crystal	space group	system	theory	remark	result
amorphous InGaZnO_x (In/Ga/Zn molar ratio 1/3/2)	-	O atom (neighbours Ga at 1.93 Å (which has 4 O), Zn at 2.01 Å (4 O), In at 2.18 Å (6 O), In at 2.20 Å (6 O)), defect-free, melt-quenched sample 8, broadened by 1 eV, energy scale aligned to the experimental peak of ZnO	r2SCAN with half a core hole	such values missed their lab check; a learned potential made the glass	onset of the O K-edge absorption (where the cross-section reaches 0.25 Mb) 532.32 eV; centroid of the O K-edge absorption (over 528 to 548 eV) 538.84 eV; peak energy of the O K-edge absorption (1st of 3 peaks) 534.4 eV; peak energy of the O K-edge absorption (2nd of 3 peaks) 536.4 eV; peak energy of the O K-edge absorption (3rd of 3 peaks) 538.5 eV
monoclinic HfO2	P21/c	Sc on Hf's site next to Y on Hf's site, charge -1, spin 1/2, about C1 symmetry, nucleus: O with 3 Hf at 2.04 to 2.18 Å, 2.7 Å from the atom with the most spin	r2SCAN on HSE06 geometries	this charge is never the stable one; the sign means little, as η is near 1	quadrupole coupling eQVzz/h of ¹⁷O -1.57 MHz
an O vacancy with added Cl near the interface of orthorhombic Hf0.5Zr0.5O2(100) on amorphous Al2O3	-	0.0 Å into the amorphous Al2O3 from interface 1	HISS	one site in one model; not checked against measurements	binding energy (positive if bound) relative to a free Cl atom (charge +1 before and after) 2.96 eV; binding energy (positive if bound) relative to a free Cl atom (charge 0 before and after) 2.35 eV; binding energy (positive if bound) relative to a free Cl atom (charge -1 before and after) 2.28 eV; binding energy (positive if bound) relative to a free Cl atom (charge -2 before and after) 2.65 eV; binding energy (positive if bound) relative to a free Cl atom (Fermi level at the CBM of orthorhombic Hf0.5Zr0.5O2) 2.52 eV
alpha-Al2O3	-	pair made of a Cu interstitial defect and a substitutional N impurity at the O site, charge +1, C1 symmetry, atom: the defect's N, with 4 Al and 1 Cu as neighbours	r2SCAN	-	on-site force constant (stiffest axis, with all other atoms held) 28.3 eV/Å²; on-site force constant (middle axis, with all other atoms held) 25.3 eV/Å²; on-site force constant (softest axis, with all other atoms held) 18.1 eV/Å²
α-quartz SiO2	P3221	Mg on Si's site next to P on Si's site, net spin 0 μB at charge +1 and 1 μB at charge 0, in a metastable form at charge 0	DD-r2SCAN	it has rearranged away from the named sites	mass-weighted displacement ΔQ between the charge states (+1/0) 12.33 amu^½ Å; largest displacement of an atom between the charge states (+1/0) 1.23 Å
reaction NiCp(NO)* → Ni(NO)* + (Cp)* on Si-terminated NiSi2(111) precovered with 5.2 CH3 per nm²	-	surface cell area 1.15 nm²	RPBE//rev-vdW-DF2	the reactant is unbound in this method, so this means little	activation barrier from the adsorbed reactant 1.23 eV
amorphous InGaZnO_x (In/Ga/Zn molar ratio 10/1/1)	-	10 non-hydroxyl O atoms (those within 4 Å of the defect) at interstitial H (charge +1; as a hydroxyl; nearest metals In at 2.5 Å, In at 2.6 Å, In at 2.6 Å, In at 2.8 Å and In at 3.1 Å)	r2SCAN	not checked against measurements; a learned potential made the glass; includes a lasting rearrangement of the glass; without the cell's charged background, about 0.2 eV higher per unit of positive charge	mean initial-state O 1s binding-energy shift (relative to the same atoms without the defect) -0.02 eV
a single Sn adatom on monolayer 1T-ZrS2	-	-	r2SCAN+rVV10	this method missed its lab check on metal adatoms; may depend on the cell and k-mesh	adsorption energy from the free atom (negative if bound) -2.491 eV
monoclinic ZrO2	-	pair made of a substitutional Sc impurity at the Zr site and a substitutional C impurity at the O site, charge 0, spin 1/2, on the O site with 3 Zr at a mean 2.09 Å, about C1 symmetry, nucleus: Zr with 6 O at 2.04 to 2.34 Å and 1 C at 2.41 Å, 2.41 Å from the atom with the most spin	PBEsol on HSE06 geometries	this charge is never the stable one; the isotropic part lacks core polarization	axial ⁹¹Zr hyperfine coupling b (A∥ = a + 2b) -5.11 MHz
bare anatase TiO2(101)	-	surface Ti atom (bonded to 5 O, and to F of the adsorbate; 0.9 Å below the adsorbate-free surface's top heavy atom) beside intact adsorbed octafluorocyclobutane, coverage 0.86 per nm²	r2SCAN ΔSCF on r2SCAN+rVV10 geometries	its lab check passed, but had no case like this; less sure for a transition metal in a compound	core-level Ti 2p3/2 binding-energy shift (relative to the substrate's own line) -0.08 eV; initial-state part of the Ti 2p3/2 shift (relative to the substrate's own line) -0.32 eV; final-state (screening) part of the Ti 2p3/2 shift (relative to the substrate's own line) 0.24 eV
one Ga atom on free-standing monolayer 1T-ZrS2 with two S vacancies, one in each face and as close as they can be	-	-	HSE06+rVV10 on r2SCAN+rVV10 geometries	not checked against measurements; may not be converged; the empty opening is metastable; assumes that the spin changes freely	barrier to pass through the sheet from where it lands 0.21 eV
wurtzite ZnO	P63mc	As on O's site, net spin 1 μB at charge 0 and 0 μB at charge -1	DD-r2SCAN	such barriers missed their lab check, and real ones can be far lower	classical capture barrier from the configuration-coordinate curves (electron capture at charge 0) 0.03 eV; Marcus capture barrier (electron capture at charge 0) 0.03 eV; Marcus capture barrier (hole capture at charge -1) 1.19 eV
second intermediate in the aqueous cleavage of the Si-N bond of Si(NHSiH3)3-NH2 (a cluster model of silicon nitride) by HO2⁻ (keeping its O-O bond)	-	3 further explicit waters, etchant at 1 mol/L, associative path; at this point: adduct	ωB97M-V/SMD//B3LYP-D4	-	Si-O Wiberg bond order (new bond) 0.66
Al3Ti intermetallic	I4/mmm	self-supporting film (orientation (112), thickness 1.83 nm), D0₂₂ structure, 8 atomic layers	r2SCAN	magnetic here, unlike the bulk, perhaps spuriously	relaxed interlayer spacing (layers 1 and 2 from the top) 2.280 Å; relaxed interlayer spacing (layers 2 and 3 from the top) 2.294 Å; relaxed interlayer spacing (layers 3 and 4 from the top) 2.283 Å
gas-phase dissociation Si(OMe)3(acac)⁺ → Si(OMe)2(acac)⁺ + OCH3	-	acac: acetylacetonato	ωB97M-V//ωB97X-D3(BJ)	not checked against measurements	dissociation energy at 0 K 0.45 eV
reaction HfCp2Cl* → HfCpCl* + (Cp)* on Hf/N-terminated HfN(100)	-	-	r2SCAN+rVV10//rev-vdW-DF2	the same calculation in rev-vdW-DF2 missed its lab check	activation barrier from the adsorbed reactant 0.12 eV
ordered Hf0.5Zr0.5O2	Pc	substitutional La impurity at the Zr site, net spin moment: 2 μB for charge +1, 1 μB for charge 0	HSE06	the same atoms are lower as another defect; such values missed their lab check	effective phonon energy (charge +1, along the +1/0 configuration coordinate) 29 meV; relaxation energy (charge 0, from the geometry of charge +1) 1.41 eV; Huang Rhys factor (charge 0, from the geometry of charge +1) 38; effective phonon energy (charge 0, along the +1/0 configuration coordinate) 32 meV; emission width at 0 K (electron capture at charge +1) 0.60 eV
cubic In2O3	-	substitutional Mg impurity at the In site, substitutional on Wyckoff letter d (multiplicity 24), surrounded by 6 oxygen atoms averaging 2.19 Å away	HSE06	-	distance from the Mg atom to its nearest neighbour, O (charge +1) 2.07 Å; displacement of the Mg atom from the lattice site (charge +1) 0.22 Å; distance from the Mg atom to its nearest neighbour, O (charge -1) 2.09 Å; displacement of the Mg atom from the lattice site (charge -1) 0.01 Å
corundum-type Ga2O3	-	substitutional Mg impurity at the Ga site, +1 charge state, 1 × 10²⁰ defects per cm³, excluding phonon scattering by free carriers	HSE06 (partly with r2SCAN force constants) + T-matrix and Boltzmann transport	the same calculation in r2SCAN missed its lab check on dopants that give free carriers	mean phonon-defect scattering rate from the mass change alone (1.5 THz) 0.099 ns⁻¹; mean phonon-defect scattering rate from the mass change alone (2 THz) 0.32 ns⁻¹; mean phonon-defect scattering rate from the mass change alone (3 THz) 1.8 ns⁻¹; mean phonon-defect scattering rate from the mass change alone (4 THz) 8.7 ns⁻¹; mean phonon-defect scattering rate from the mass change alone (6 THz) 36 ns⁻¹; mean phonon-defect scattering rate from the mass change alone (8 THz) 46 ns⁻¹
amorphous In-Ga oxide (In:Ga = 2:1)	-	Ga atom (with a share of the trapped electrons; neighbours O at 1.80, 1.85 and 1.86 Å; nearest metal In at 2.63 Å; 3.66 Å from the defect) at interstitial H (charge -1; as a hydroxyl; nearest metals In at 2.6 Å, In at 2.6 Å, In at 2.6 Å, Ga at 2.8 Å and In at 2.9 Å)	LAK on r2SCAN geometries	such values missed their lab check; a learned potential made the glass; it may ionize in a larger cell; metals trap two of the electrons, and in HSE06 such forms are almost never as stable as charge +1	quadrupole coupling C_Q of ⁷¹Ga 32.6 MHz; field-gradient asymmetry η 0.29
orthorhombic (Pca2_1) Hf0.5Zr0.5O2(001) ferroelectric capacitor with Ta-terminated TaN(111) electrodes at zero bias	-	ordered-alloy film of 8 cation layers, rocksalt TaN strained to the film lattice, monodomain with sharp interfaces, P relative to cubic fluorite, 1/2 N added per outermost cation at the top interface, P directed away from the top electrode	LDA on r2SCAN+rVV10 geometries	the same calculation in HSE06 missed its lab check; an electrode reconstructed	electron barrier (interface that the polarization points away from) 0.83 eV; electron barrier (interface that the polarization points toward) 1.54 eV; hole barrier (interface that the polarization points away from) 3.18 eV; hole barrier (interface that the polarization points toward) 2.47 eV
luzonite-type Ga0.75Al0.25As	-	substitutional Sr impurity at the Al site, ordered phase of the alloy	HSE06	a lower state may be missing; not checked against measurements	lowest stable charge -1 e
amorphous In-Ga-Zn oxide (In:Ga:Zn = 2:3:1)	-	Ga atom (neighbours O at 1.82, 1.83, 1.85 and 1.93 Å; nearest metal In at 3.03 Å; 2.91 Å from the defect) at interstitial H (charge +1; as a hydroxyl; nearest metals Ga at 2.4 Å, Ga at 2.5 Å, Ga at 2.9 Å, Ga at 2.9 Å and In at 3.4 Å)	HSE06 on r2SCAN geometries	such values missed their lab check; a learned potential made the glass	quadrupole coupling C_Q of ⁷¹Ga 20.0 MHz; field-gradient asymmetry η 0.19
Al-substituted Pbca HfO2 (antipolar orthorhombic), Al/(all cations) = 12.5%, compensating O vacancy site fraction = 3.12%	-	coherent with the (111) plane of the polar phase at -2% biaxial strain, in its own most stable orientation, one SQS supercell (Hf28Al4O62)	LDA	not checked against measurements; a more distorted form of the stress-free polar phase is lower	energy relative to the polar Pca21 film -32.4 meV per formula unit